DFT results

When the band of the in-plane vibration of H bonded to three Rh (the lower in wavenumber of 2 such; 2 modes per cell) at the reacting site after the step H2 → H* + H* (H2 dissociates at a bond to H) on bare Rh(111) (1.0 nm² cell) is calculated with DFT-PBEsol (remark: not checked against measurements; the product may have lower forms), the IR intensity per cell with the field normal to the surface is 0.0 km/mol. We ran DFT-PBEsol on the band of the Si-O stretch of OH bonded to Hf and Si (mixed with the torsion of OH bonded to Si; 2 modes per cell) at the reacting site before the step Hf-O-H* + Zr(NMe2)4 → Hf-O-Zr(NMe2)3* + HNMe2 (earlier: HfCl4 binds at O-H and loses Cl as HCl, then H2O replaces the grafted group's Cl with OH, releasing HCl (three times)) on α-cristobalite SiO2(101) with 4.9 single silanols per nm² (1.6 nm² cell) (remark: not checked against measurements; rough, from few k-points) and found that its sum of the two in-plane components of the infrared intensity per cell is 270 km/mol.